DFT results

The (230) surface of Li3TaO4 (Pmn21) (ending in LiO (out of Li3TaO4) over Li2TaO3 (out of Li3TaO4) and Li3TaO4, from the bulk band edges) was studied in DFT (r2SCAN), where its ionisation energy equals 6.78 eV.
A (1 0 0)-oriented surface of RbNaO (P4/nmm) (outermost layer half a plane of RbNaO, subsurface RbNaO, from the bulk band edges) was studied in hybrid DFT (HSE06), where its ionisation energy equals 2.80 eV.
The (010) surface of BiSc2IrO8 (Cmmm) (ending in 2 O over BiSc2IrO4, from the bulk band edges) was studied in hybrid DFT (HSE06), where its ionisation energy equals 7.80 eV.
Within hybrid DFT (HSE06), a (1 0 3)-oriented surface of AgBS2 (I-42d) (outermost layer S, subsurface B, from the bulk band edges) is found to have an ionisation energy of 6.67 eV.